one C atom filling a single Si vacancy 5.0 Å beneath the Ni/Si-terminated (010) facet of NiSi, indexed with b < a < c | r²SCAN+rVV10 on rescaled rev-vdW-DF2 geometries (remark: the same calculation in rev-vdW-DF2 missed its lab check on pure metals) | E_sub (C from CH4(g) − 2 H2(g), Si to Si(s)): 4.39 eV
B-substituted tetragonal MoSi2(112) (Si-terminated, one Si → B, site depth 2.5 Å) | r²SCAN+rVV10 on rescaled rev-vdW-DF2 geometries (remark: the same calculation in rev-vdW-DF2 missed its lab check on pure metals) | E_subst for B replacing Si, with μ(B) = E(BH3, gas) − (3/2)E(H2, gas) and μ(Si) = E(solid Si) per atom: 0.13 eV | energy of segregation from the corresponding site 4.4 Å deep to this site (negative if favorable): -0.74 eV
N substituting for one Rh atom at a depth of 4.0 Å in Rh(110), nitrogen relaxes away from the ideal site | BEEF-vdW on rescaled rev-vdW-DF2 geometries (remark: the same calculation in rev-vdW-DF2 missed its lab check on pure metals) | E_subst for N replacing Rh, with μ(N) = E(NH3, gas) − (3/2)E(H2, gas) and μ(Rh) = E(solid Rh) per atom: 3.48 eV | energy of segregation from the corresponding site 5.2 Å deep to this site (negative if favorable): 0.06 eV
Al-terminated θ-CuAl2(001) surface with one Al atom at 2.3 Å depth replaced by H, H sits at the side of the vacancy, whose formation is included | BEEF-vdW on rescaled rev-vdW-DF2 geometries (remark: the same calculation in rev-vdW-DF2 missed its lab check on pure metals) | substitution energy (H taken from gaseous ½ H2, Al returned to solid Al): 1.27 eV | energy of segregation from the corresponding site 4.7 Å deep to this site (negative if favorable): -0.21 eV
Si-terminated PtSi(011) surface with one Si atom at 1.9 Å depth replaced by Ag, indexed with b < a < c | BEEF-vdW on rescaled rev-vdW-DF2 geometries (remark: the same calculation in rev-vdW-DF2 missed its lab check on pure metals) | substitution energy of Ag for Si relative to bulk Ag and bulk Si: 1.61 eV | energy of segregation from the corresponding site 5.1 Å deep to this site (negative if favorable): 0.44 eV
I in place of one Si atom in the top plane of the Si-terminated C49-TiSi2(021) surface, axes a < c < b, I relaxes off the site | RPBE on rescaled rev-vdW-DF2 geometries (remark: the same calculation in rev-vdW-DF2 missed its lab check on pure metals; the real surface would probably be partly covered by its own adatoms) | I_Si defect formation energy with chemical potentials fixed by gas-phase HI minus ½ H2 for I and the elemental solid for Si: -1.28 eV | energy of segregation from the corresponding site 5.4 Å deep to this site (negative if favorable): -5.26 eV
substitutional Al atom in the top layer of Mo(110) | RPBE on rescaled rev-vdW-DF2 geometries (remark: the same calculation in rev-vdW-DF2 missed its lab check on pure metals) | substitution energy of Al for Mo relative to bulk Al and bulk Mo: -1.24 eV | energy of segregation from the corresponding site 4.4 Å deep to this site (negative if favorable): -0.67 eV
P substituting for one Ru atom at a depth of 3.0 Å in Ru(10-10) | rev-vdW-DF2 (remark: this method missed its lab check on pure metals) | E_subst for P replacing Ru, with μ(P) = E(PH3, gas) − (3/2)E(H2, gas) and μ(Ru) = E(solid Ru) per atom: 0.49 eV | energy of segregation from the corresponding site 4.6 Å deep to this site (negative if favorable): 0.19 eV
Ni_Rh substitutional defect 3.3 Å beneath the Si-terminated MnP-type RhSi(011) surface, indexed with b < a < c | BEEF-vdW on rescaled rev-vdW-DF2 geometries (remark: the same calculation in rev-vdW-DF2 missed its lab check on pure metals) | energy change on replacing one Rh with Ni (solid Rh and ferromagnetic solid Ni reservoirs): 0.64 eV
substitutional phosphorus impurity on a host site 2.2 Å below the stepped (211) face of iridium | r²SCAN+rVV10 on rescaled rev-vdW-DF2 geometries (remark: the same calculation in rev-vdW-DF2 missed its lab check on pure metals; metastable, as the impurity lies over 1 eV lower away from the site) | E_subst for P replacing Ir, with μ(P) = E(PH3, gas) − (3/2)E(H2, gas) and μ(Ir) = E(solid Ir) per atom: 0.52 eV | energy of segregation from the corresponding site 4.6 Å deep to this site (negative if favorable): -0.78 eV
Al substituting for one Pt atom at a depth of 4.6 Å in Pt(111) | BEEF-vdW on rescaled rev-vdW-DF2 geometries (remark: the same calculation in rev-vdW-DF2 missed its lab check on pure metals) | substitution energy of Al for Pt relative to bulk Al and bulk Pt: -2.79 eV
one Cl atom filling a single Ni vacancy 4.2 Å beneath the Al/Ni-terminated (110) facet of NiAl | BEEF-vdW on rescaled rev-vdW-DF2 geometries (remark: the same calculation in rev-vdW-DF2 missed its lab check on pure metals) | formation energy of substitutional Cl on the Ni site, with μ_Cl from gas-phase HCl − ½ H2 and μ_Ni from ferromagnetic bulk Ni: 4.37 eV